DFT results

TaPd2 (Cmcm), +1.6% biaxial strain in the (001) plane, other dimensions held
functional: DFT-PBEsol
D(E) averaged from about 0.2 eV below to about 0.2 eV above E<sub>F</sub>: 0.627 states/eV per atom
E(ε) − E(0): 13.27 meV/atom
mean biaxial stress (tension positive): 8.045 GPa

V2AlC (R-3m)
functional: DFT-PBEsol
D(E) averaged from about 0.2 eV below to about 0.2 eV above E<sub>F</sub>: 0.809 states/eV per atom
mean Fermi velocity ⟨v<sub>F</sub>⟩: 2.511 10⁵ m/s
Hill shear modulus: 74.63 GPa
Hill-averaged Young's modulus: 195.9 GPa
elastic stiffness c11: 343.4 GPa
elastic stiffness c12: 84.55 GPa
experiment: V2AlC (P63/mmc): shear modulus = 116 GPa, Young's modulus = 235 GPa

YAu2Al2 (I4/mmm)
functional: DFT-PBEsol
D(E) averaged from about 0.2 eV below to about 0.2 eV above E<sub>F</sub>: 0.498 states/eV per atom
free-carrier plasma energy averaged over all directions: 5.961 eV
in-plane Drude plasma frequency: 6.200 eV
c-axis Drude plasma frequency: 5.450 eV
orientationally averaged ρλ figure of merit: 10.66 10⁻¹⁶ Ω m²
ab-plane ρ × λ: 9.874 10⁻¹⁶ Ω m²

Al<sub>2</sub>In<sub>2</sub>NSb<sub>3</sub> (P3m1, #156)
functional: DFT-HSE06
D(E) averaged from about 0.2 eV below to about 0.2 eV above E<sub>F</sub>: 0.099 states/eV per atom
Hill shear modulus: 19.99 GPa
Hill-averaged Young's modulus: 53.77 GPa
elastic stiffness c11: 77.43 GPa
elastic stiffness c12: 52.39 GPa
elastic stiffness c13: 36.04 GPa